{"compound": "monoclinic PtAuBi6", "space_group": "C2/m", "system": "neutral Au vacancy (VAu), 32-atom cell, from the pure elements", "method": "optB88-vdW", "remark": "doubtful: it includes the strain energy of another functional's geometry", "energy of formation [eV]": -0.10}
{"compound": "monoclinic Au2Cu3InSn6", "space_group": "Cm", "system": "neutral Sn vacancy (VSn) (next to 4 Cu), 36-atom cell, from the pure elements", "method": "PBEsol", "remark": "doubtful", "energy of formation [eV]": 0.44}